Calculated properties

## Hf2 N6 Ta3 Zr1 in P3m1, point defect Nb_Ta (site 3 of 3), doped with 8.33% niobium
r²SCAN results
electronic DOS in a window of about ±0.4 eV centered on the Fermi energy: 0.289 states/eV per atom

## Pt1 S4 Ti1 in P-3m1
optB86b-vdW results
electronic DOS in a window of about ±0.4 eV centered on the Fermi energy: 0.232 states/eV per atom

## fluorite-type Al2Cu in Fm-3m, neutral point defect V_Al, cell size N_atoms = 24
r²SCAN results
electronic DOS in a window of about ±0.4 eV centered on the Fermi energy: 0.321 states/eV per atom

## Pd3 Re2 Ru3 in P-1, point defect Fe_Ru (next to 5 Pd, 3 Re and 4 Ru), 1 out of 12
r²SCAN results
electronic DOS in a window of about ±0.4 eV centered on the Fermi energy: 1.017 states/eV per atom
DOS spin polarization near E_F: -0.68 %
net spin magnetization integrated over the cell: 2.18 μ_B
largest local magnetic moment (spin contribution): 3.089 μ_B

## Al4 As1 P1 S3 in P-6m2
r²SCAN+D3(BJ) results
electronic DOS in a window of about ±0.4 eV centered on the Fermi energy: 0.129 states/eV per atom

## ordered Zr0.5Ti0.5Si2 in Pm
TPSS results
electronic DOS in a window of about ±0.4 eV centered on the Fermi energy: 0.289 states/eV per atom

## Re2MoO9 in Cmmm
GGA-PBE results
remark: doubtful
electronic DOS in a window of about ±0.4 eV centered on the Fermi energy: 0.303 states/eV per atom

## A15 Ti3Ir, point defect Fe_Ir, 1 out of 8
GGA-PBEsol results
electronic DOS in a window of about ±0.4 eV centered on the Fermi energy: 1.378 states/eV per atom